## fully H-covered Ge(110) (one terminal H per top Ge), surface Ge atom (bonded to 4 Ge; 2.0 Å below the surface's top heavy atom; one of 12 alike)
r2SCAN+rVV10 results
lower end of the Ge–Ge bond-length range: 2.43 Å
longest Ge-Ge bond distance: 2.45 Å